First-principles data

PBEsol on r²SCAN geometries gives Pt at the W position in WSi$_2$ (I4/mmm) (remark: not checked against measurements; may not be converged with the cell's size) a Pt impurity formation energy, referenced to bulk Pt and bulk W of 1.91 eV.

DD-RSH-CAM gives a Cr interstitial in tetragonal SnO (remark: an unsure finite-size correction; a lower state may be missing; less sure for a partly filled d or f shell; the host's gap may be too wide; this method missed its lab check) a (0/+1) charge transition level above the VBM of 0.40 eV and a (0/+1) charge transition level below the CBM of 0.10 eV.

LAK on r²SCAN geometries predicts that Ge-substituted InAs (F-43m, 3.12% Ge occupancy on the In site, 5.6×10²⁰ cm⁻³) (ordered doping with neutral centers, lattice parameters constrained to undoped r2SCAN+rVV10 values, excluding spin-orbit coupling) (remark: not checked against measurements) has a dopant-induced shift of the lowest CBM sublevel of -0.191 eV, a spectral weight of the lowest sublevel of the split CBM of 86 %, a dopant-induced shift of the second-lowest CBM sublevel of 0.634 eV and a spectral weight of the second-lowest level of the split conduction band edge of 11 %.

ωB97M-V//ωB97X-D3(BJ) gives the gas-phase reaction Hf(CH3)2Cp2 + cyclo[NHSiH2NHSiH2] → Hf(NHSiH2NHSiH2CH3)(CH3)Cp2 (second reactant: a molecular model of a silazane ring of two Si; surface modeled: silicon nitride) (remark: not checked against measurements; a structure keeps a stray imaginary mode) a heat of reaction ΔH at 298 K of -154.6 kJ mol⁻¹, a molar Gibbs energy change on reaction at 100 °C and a pressure of 1 bar of -88.2 kJ mol⁻¹, a molar Gibbs energy change on reaction at 200 °C and a pressure of 1 bar of -69.3 kJ mol⁻¹, a molar Gibbs energy change on reaction at 300 °C and a pressure of 1 bar of -50.4 kJ mol⁻¹ and a molar Gibbs energy change on reaction at 400 °C and a pressure of 1 bar of -31.4 kJ mol⁻¹.

LAK on r²SCAN geometries gives an In atom (bonded to 5 O; 2.93 Å from the defect) at an O vacancy (charge +2; the missing O was bonded to 2 In and 1 Ga; nearest metals Ga at 1.8 Å, In at 2.5 Å, In at 2.6 Å, In at 2.9 Å and In at 3.4 Å) in amorphous oxide of In and Ga in the atomic ratio 2:1 (remark: such values missed their lab check, which had only other elements; a learned potential made the glass; includes a lasting rearrangement of the glass) an indium-115 quadrupolar coupling C_Q of 198 MHz.

HISS gives interstitial O in amorphous In-Ga-Zn oxide (In:Ga:Zn = 2:1:1) (at a site where it rests at charge 0 as a peroxide ion, with O bonded to In at 2.25 Å, In at 2.27 Å, In at 2.28 Å, and O bonded to In at 2.15 Å, In at 2.59 Å) (remark: a learned potential made the glass; not checked against measurements, and a related check on crystals missed; a single hole may be bound too weakly; one site in one model; a lower form of another sort isn't counted) a (−1/0) charge transition level below the CBM of 1.68 eV, a (−2/−1) charge transition level below the CBM of 1.78 eV, a (−1/0) charge transition level above the VBM of 1.71 eV and a (−2/−1) charge transition level above the VBM of 1.61 eV.

LAK on r²SCAN geometries gives an O atom (bonded to 1 Ga and 2 Zn; to 1 Ga and 3 Zn without the defect; 1.61 Å from the defect) at interstitial H (charge +1; as a hydroxyl; nearest metals Zn at 2.4 Å, Ga at 2.6 Å, Ga at 2.6 Å, Zn at 2.8 Å and Zn at 2.8 Å) in amorphous oxide of Ga and Zn in the atomic ratio 5:1 (remark: such values missed their lab check; a learned potential made the glass) a ¹⁷O quadrupolar coupling constant C_Q of -2.90 MHz.

rev-vdW-DF2 gives the elementary step Ta(HI)NI$_3$(ad) → TaNI$_3$(ad) + HI(ad) on ε-TaN(10$\bar{1}$1) terminated by N atoms (remark: this method puts whole depositions too far uphill) a reaction energy with each species adsorbed separately of -1.89 eV.

DD-RSH-CAM gives Mn at the Ge position in GeSi$_3$ (P$\bar{4}$m2) (chemically ordered alloy) (remark: this method missed its lab check on levels) an E$_{ZPL}$ (hole capture, initial charge -1) of 0.48 eV, a reorganisation energy λ for hole capture by a centre of charge -1 of 0.09 eV, an average vibrational quantum for hole capture by a center of charge -1 of 32 meV, a lower limit of the Huang-Rhys parameter for hole capture at q = -1 of 3.0, a classical barrier ΔE$_b$ for non-radiative hole capture in the -1 charge state of 0.39 eV and a peak photon energy emitted if hole capture by the -1 charge state is radiative of 0.39 eV.

HSE06 on r²SCAN geometries gives an In atom (bonded to 6 O; 3.96 Å from the defect) at an O vacancy (charge +2; the missing O was bonded to 4 In; nearest metals In at 2.2 Å, In at 2.5 Å, In at 2.9 Å, In at 3.0 Å and In at 3.6 Å) in amorphous-phase In$_2$O$_3$ (remark: such values missed their lab check, which had only other elements; a learned potential made the glass) an indium-115 quadrupolar coupling C_Q of -197 MHz.

r²SCAN+rVV10 gives the reaction Al-O + H2O → Al-OH + H-O of one molecule with one Al-O bond in vitreous Al$_2$O$_3$ (reactant complex, one representative bond of original length 1.78 Å between the attacked Al (bound to 5 O) and the leaving O (bound to 3 Al, at 129° and 136° to the bond)) (remark: a learned potential made the glass; other bonds change too) a leaving-group distance d(Al–O_lg) at the attacked Al of 1.82 Å, a r(Al_attacked–O_molecule) of 3.19 Å, a distance between the O of the molecule and the transferred H of 0.97 Å and an O(leaving)–H(transferred) distance of 3.22 Å.

HSE06 + one-dimensional multiphonon theory gives a vacancy–Ga defect pair ($\mathrm{Va_{C}}$–$\mathrm{Ga_{Si}}$) in 4H-SiC (Si_h–C_k site pair, total magnetization 0 μ_B (q = +1) and 1 μ_B (q = 0)) (remark: other routes probably dominate; such values missed their lab check badly, and real capture can be far faster) a direct nonradiative multiphonon hole capture cross section at T = 300 K, initial charge state 0 of 6.2e-24 cm², a direct nonradiative multiphonon hole capture cross section at T = 150 K, initial charge state 0 of 1.7e-24 cm², a direct nonradiative multiphonon hole capture cross section at T = 450 K, initial charge state 0 of 3.6e-23 cm², a C$_p$ (300 K, direct multiphonon capture, defect charge q = 0 before capture) of 5.7e-17 cm³/s and a local Arrhenius activation energy of the cross-section for capturing a hole at charge 0, near 300 K of 0.09 eV.

PBEsol ΔSCF on r²SCAN+rVV10 geometries predicts that a C atom (in C2H6N; bonded to 3 H and N; C-N 1.45 Å) of the adsorbed product of the step Hf(NMe2)4 → Hf(NMe2)3* + NMe2* on bare wurtzite ZnO(10-10) (coverage 0.75 per nm²) (remark: not checked against measurements; the product may have lower forms) has a C 1s core-level shift with respect to C bound to 3 H and N in gas-phase Hf(NMe2)4 of -1.05 eV.

HSE06 ΔSCF on r²SCAN+rVV10 geometries predicts that a surface O atom (bonded to Hf, and to Zr of the adsorbate; accepting an H bond from O; 1.3 Å below the adsorbate-free surface's top heavy atom) beside intact adsorbed ZrCl4 on amorphous HfO2 with 6.7 OH per nm² (coverage 0.84 per nm²) (remark: its lab check passed, but had no case like this; one small patch, and a learned potential made the glass; a bond of the surface opens) has an E$_B$(O 1s) (adsorbate-free surface E$_{vac}$ = 0, calibrated to one experimental line) of 534.68 eV and an O 1s relative binding energy (substrate line set to zero) of 0.33 eV.

scalar-relativistic r²SCAN gives an isolated K⁰–La⁰ atom pair (lowest-energy spin-unrestricted solution found) (remark: spin-contaminated, so the true ground state's may differ) a difference between the numbers of majority- and minority-spin electrons at 0.35 Å of 2, a difference between the numbers of majority- and minority-spin electrons at 0.4 Å of 0.00, a difference between the numbers of majority- and minority-spin electrons at 1.5 Å of 0.00, a difference between the numbers of majority- and minority-spin electrons at 1.6 Å of 2, a difference between the numbers of majority- and minority-spin electrons at 2.8 Å of 2 and a difference between the numbers of majority- and minority-spin electrons at 3 Å of 2.

r²SCAN-D4//ωB97X-D3(BJ) predicts that the gas-phase ion-pair formation e⁻ + AlMe2(nBu) → AlMe2⁻ + nBu⁺ (rearranged) + e⁻ (remark: not checked against measurements) has an E$_{th}$ (thermochemical, 0 K) of 9.44 eV.